Computed values

KLuMg<sub>4</sub>S<sub>6</sub> (#166); HSE06 hybrid DFT; calculated VBM–CBM gap 3.82 eV
AgMgF<sub>5</sub> (#2); HSE06 hybrid DFT; calculated VBM–CBM gap 3.14 eV
InAs (R3m); G0W0 with spin-orbit coupling; calculated VBM–CBM gap 0.26 eV [experiment: InAs (zinc blende, F-43m): band gap 0.36 eV]
NiGa<sub>12</sub>O<sub>19</sub> (#148); HSE06 hybrid DFT; calculated VBM–CBM gap 3.53 eV
BiSnTe<sub>3</sub> (#148); HSE06 hybrid DFT (remark: without spin-orbit coupling); calculated VBM–CBM gap 0.60 eV
AlHF<sub>2</sub> (#15); DD-r2SCANH; calculated VBM–CBM gap 10.53 eV
CaTiO<sub>3</sub> (#167); HSE06 hybrid DFT; calculated VBM–CBM gap 3.92 eV [experiment: CaTiO3 (Pnma): band gap 3.4 eV (ceramic, approximate)]
TmTh<sub>2</sub>Pt<sub>2</sub>AgPbSn<sub>2</sub> (#156); HSEsol (remark: 4f levels left out); calculated VBM–CBM gap 0.55 eV
LiAgTiO<sub>3</sub> (#161); HSE06 hybrid DFT; calculated VBM–CBM gap 3.79 eV
2H-MoTe<sub>2</sub> (#194); HSE06 hybrid DFT; calculated VBM–CBM gap 1.19 eV [experiment: band gap 1.0 eV (2H, bulk, indirect)]
RbCuTe<sub>2</sub>Se<sub>2</sub> (#19); HSE06 hybrid DFT; calculated VBM–CBM gap 1.45 eV
Ni<sub>3</sub>GeSi<sub>5</sub> (#156); r2SCAN meta-GGA; calculated VBM–CBM gap 0.00 eV
MgSnVO<sub>3</sub>F<sub>3</sub> (#4); r2SCANh; calculated VBM–CBM gap 2.23 eV
Cs3AlBi2 (P21/c); G0W0 with spin-orbit coupling; calculated VBM–CBM gap 1.28 eV
MoC (#221); r2SCAN meta-GGA; calculated VBM–CBM gap 0.00 eV [experiment: MoC (phase not stated): band gap 0 eV (a metal, no gap)]
Cs<sub>2</sub>LiBiO<sub>3</sub> (#198); HSE06 hybrid DFT; calculated VBM–CBM gap 4.19 eV
SnPTe<sub>3</sub> (#148); HSE06+D3; calculated VBM–CBM gap 0.82 eV
BaPrAuS<sub>3</sub> (#63); HSE06 hybrid DFT (remark: 4f levels left out); calculated VBM–CBM gap 2.30 eV
ZrMo<sub>6</sub>S<sub>8</sub> (#2); r2SCAN meta-GGA; calculated VBM–CBM gap 0.46 eV
ordered In<sub>0.25</sub>Al<sub>0.75</sub>N (#215); DD-r2SCANH with spin-orbit coupling; calculated VBM–CBM gap 4.45 eV
K<sub>2</sub>CdSnTeSeS<sub>2</sub> (#8); r2SCANh; calculated VBM–CBM gap 2.86 eV
LiSr2Al(CN2)4 (Pban); r2SCANh; calculated VBM–CBM gap 5.23 eV
Sr<sub>3</sub>PdO<sub>4</sub> (#62); HSE06 hybrid DFT; calculated VBM–CBM gap 3.55 eV
Y4SiSe3 (Pm-3m); r2SCAN meta-GGA; calculated VBM–CBM gap 0.00 eV
La3IrO7 (Cmcm); HSE06 hybrid DFT; calculated VBM–CBM gap 1.38 eV
Fe2Si3 (Pbcn), no spin; r2SCAN meta-GGA; calculated VBM–CBM gap 0.63 eV
Li<sub>2</sub>PtAl<sub>3</sub>O<sub>6</sub> (#166); DFT (PBEsol); calculated VBM–CBM gap 0.00 eV
Pd<sub>3</sub>Ga<sub>2</sub>O<sub>9</sub> (#12); HSE06 hybrid DFT; calculated VBM–CBM gap 3.07 eV
TlAgS (Pnma); r2SCAN meta-GGA; calculated VBM–CBM gap 0.65 eV
Y<sub>2</sub>NiGeO<sub>6</sub> (#14); r2SCAN+U; calculated VBM–CBM gap 3.83 eV
tolovkite (IrSbS) (#198); r2SCAN+D4; calculated VBM–CBM gap 1.72 eV
Fe<sub>7</sub>Ga<sub>5</sub>Al<sub>19</sub> (#6); r2SCAN meta-GGA; calculated VBM–CBM gap 0.32 eV